Simulation summary

Y2ScCu3 [No. 123] was studied in r2SCAN, where its cell volume per atom equals 19.5 Å3/atom.